compound & space group & case & method & remark & result \\
\hline
Ba$_{2}$Zn$_{2}$O$_{2}$TeSe & P3m1 & (11$\bar{2}$0) facet, outermost layer Ba$_{2}$Zn$_{2}$O$_{2}$TeSe, subsurface Ba$_{2}$Zn$_{2}$O$_{2}$TeSe & DFT (r2SCAN) & - & displacement of surface oxygen atoms away from the middle of the slab -0.44 Å; displacement of surface barium atoms away from the middle of the slab 0.04 Å; displacement of surface selenium atoms away from the middle of the slab -0.16 Å; displacement of surface tellurium atoms away from the middle of the slab 0.34 Å \\
SrCo$_{4}$O$_{8}$ & C2/m & (100) facet, outermost layer 2 O, subsurface 2 Co, from the bulk band edges & r2SCAN+U & - & ionization potential (IP) 7.05 eV \\
CaAl$_{2}$O(BO$_{3}$)$_{2}$ & R$\bar{3}$c & La substitutional on Ca & r2SCAN with HSE06 band edges & - & number of singly occupied orbitals in the +1 charge state 0.00; number of singly occupied orbitals in the 0 charge state 1; number of singly occupied orbitals in the -1 charge state 0.00 \\
SrCu2O3 & Cmmm & neutral O vacancy, site 4j at 0 0.17 0.5, O-rich & DFT (r2SCAN) & - & formation energy 2.63 eV \\
antiperovskite Ca$_{3}$PbO & - & (111) facet, outermost layer half a layer of O, subsurface Ca$_{3}$Pb & DFT (r2SCAN) & - & surface energy 1.08 J m⁻² \\
rhombohedral SbI3 & R-3 & interstitial Li & hybrid DFT (HSE06) & further charges may be stable & trap level E$_{t}$ − E$_{v}$ (1+/0) 2.22 eV; donor ionization energy (1+/0) 0.39 eV \\
orthorhombic perovskite CaRuO$_{3}$ & - & aluminum dissolved at low concentration & DFT (r2SCAN) & it replaces Ru & enthalpy of dissolution per solute atom at saturation -0.14 eV; change in volume on solute incorporation -5.3 Å³ per solute atom \\
zinc blende BN & - & Fe$_{\mathrm{i}}$ diffusion, charge state 0, unpaired electrons: 2 & hybrid DFT (HSE06) & - & 3D migration barrier 0.99 eV \\